DFT results

With r2SCAN+rVV10, we obtain for hafnium trisulfide (HfS3) (P21/m) ((001) in-plane biaxial strain of +4.5%, no out-of-plane cell relaxation) (remark: doubtful) a hole effective mass mh* harmonically averaged over directions of 0.914 m_e.